DFT results

compound	method	remark	result	experiment
Nb0.6Zr0.4O2.3 deposited on GaN	r²SCAN with hybrid band edges	a learned potential made the glass; this method failed a lab check: barrier for electrons	CBM of Nb0.6Zr0.4O2.3 relative to GaN 0.714 eV	-
single-layer PdSe2 in contact with Ga (010)	r²SCAN+rVV10 with HSE06 band edges	the sheet didn't stay whole; this method failed a lab check: a barrier's change between two contacts, against spectra	φ_Bn 0.858 eV; φ_Bp 1.387 eV	-
CaHCl (001) (P4/nmm) contacted by Ti2C (100) (Fd-3m)	r²SCAN+rVV10 with HSE06 band edges	this method failed a lab check: a barrier's change between two metals on one substrate	φ_Bn 1.00 eV; φ_Bp 3.92 eV	-
P4/mmm NbRu(110) on I41/a SrAu2O4(112)	r²SCAN+rVV10 with HSE06 band edges	this method failed a lab check: a barrier's change between two metals on one substrate	φ_Bn 1.40 eV; φ_Bp 1.73 eV	-
WIr3 on AlN(0001)	r²SCAN with HSE06 band edges	this method failed its lab check	φ_Bn 3.32 eV; φ_Bp 2.29 eV	-
LaTe on InP(110)	r²SCAN with HSE06 band edges	this method failed its lab check	φ_Bn 0.13 eV; φ_Bp 1.20 eV	-
Cu (001)/Ga2O3 (100) (β-gallia structure) stack	r²SCAN+rVV10 with HSE06 band edges	-	φ_Bn 0.48 eV	Cu on Ga2O3 (β): Schottky barrier for electrons = 0.98 eV (6e+16 carriers per cm³, n-type, plain Schottky diode, ideality factor 1.05, I-V)
Zn (0001)/AlF3 (01−12) (rhombohedral trifluoride structure) stack	r²SCAN+rVV10 with HSE06 band edges	-	φ_Bn 1.63 eV	-
MoNi4/CdZnTe2 (001) Schottky contact	r²SCAN with HSE06 band edges	this method failed its lab check	φ_Bn 0.97 eV; φ_Bp 0.51 eV	-
single-layer SnO in contact with HfN (100)	r²SCAN+rVV10 with HSE06 band edges	this method failed a lab check: a barrier's change between two contacts, against spectra	φ_Bn 1.334 eV; φ_Bp 2.654 eV	-
Nb/Ga2AsSb (001) Schottky contact	r²SCAN with HSE06 band edges	this method failed a lab check: a barrier's change between two contacts on one III–V crystal; this method failed a lab check: a barrier's change between two nitrides or other such compounds on Si or Ge	φ_Bn 0.15 eV; φ_Bp 0.26 eV	-
Fm-3m LaMg3(110) on Ia-3 In2O3(110)	r²SCAN+rVV10 with HSE06 band edges	this method failed a lab check: a barrier's change between two metals on one substrate	φ_Bn -0.63 eV; φ_Bp 3.24 eV	-